Calculated properties

Q: What does r2SCAN+rVV10 give for a (001) slab of DyCuOSe (P4/nmm) (remark: may be polar)?
A: The surface energy is 1.87 J/m2.

Q: What does Meep, on r2SCAN give for Sc₃AlN (Pm3̄m)?
A: The contrast of the mask's dense lines is 93.1 % and the mask's difference in best focus between two pitches is 11.0 nm.

Task: estimate the DFT-r2SCAN result for pyrochlore Bi2Sn2O7 (Fd-3m).
Answer: bulk modulus 176 GPa

Task: estimate the r2SCAN+DMFT at 600 K with a fixed double counting, paramagnetic, with an assumed rate for phonons result for NbMn₃Ni₁₂ (P4/mmm).
Answer: resistivity at 600 K by DMFT 123 μΩ cm and Seebeck coefficient at 600 K by DMFT 27.9 μV/K

Task: estimate the DFT-r2SCAN result for TmZnSn₂ (P4/nmm).
Answer: volume 22.5 Å³/atom

Q: What does r2SCANh give for Bi₄GeSe₇ (P3̄m1)?
A: The net magnetic moment is 0.00 μB/atom.

Task: estimate the Boltzmann equation in r2SCAN+rVV10 result for TlYS₂ (R3̄m).
Answer: share of the lattice thermal conductivity that is tunnelling between modes at 300 K by the Boltzmann equation in r2SCAN 3.59 %, ratio of the best direction's lattice thermal conductivity to the worst's at 300 K by the Boltzmann equation in r2SCAN 1.88, lattice thermal conductivity in its worst direction at 300 K by the Boltzmann equation in r2SCAN 1.54 W/(m K), mean width of the phonons, as a share of their frequency, at 300 K by the Boltzmann equation in r2SCAN 2.75 % and mean lattice thermal conductivity in r2SCAN with dispersion forces at 300 K 2.45 W/(m K)

Task: estimate the derived from HSE06, and from the Bethe-Salpeter equation (on r2SCAN's bands, from G0W0's gap), with any spin-orbit correction result for LiNbO3-type MgTiO3 (R3c) (gap: G0W0).
Answer: photon energy of the first bright exciton, with its try's spin-orbit shift 4.95 eV

Q: What does r2SCAN+U give for BaTbCuO₂(BO₃) (P4bm)?
A: The shear modulus is 66 GPa and the Young's modulus is 167 GPa.

Task: estimate the DFT-r2SCAN result for Ca₄Cu₃Mn₂O₄S₄ (Ibam).
Answer: bulk modulus 100 GPa

Task: estimate the DFT-HSE06 result for Na₂MgSn₂S₆ (C2/m).
Answer: calculated band gap 2.65 eV

Q: What does DFT-PBEsol give for a (111) slab of Ca₂Au₃Ga₂ (Cmcm)?
A: The work function is 3.41 eV.

Task: estimate the r2SCAN+rVV10 result for the (21-34) surface of In3GaO6 (R-3).
Answer: surface energy 1.52 J/m2

Task: estimate the r2SCAN's bands fitted to HSE06's (with spin-orbit coupling) result for CuZn₃InS₅ (P1).
Answer: band gap of the bands used, in HSE06 with spin-orbit coupling 2.18 eV

Experiment gives BaO (Fm-3m) a static permittivity of 34 (at 248 and 333 K, 600 MHz).
Q: What does DFT-r2SCAN give for rocksalt barium monoxide?
A: The static dielectric constant is 59.3.

Task: estimate the DFT-HSE06 result for CaNb2O4 (Pbcm).
Answer: lattice thermal conductivity in its best direction at 300 K by the Boltzmann equation in HSE06 36.14 W/(m K)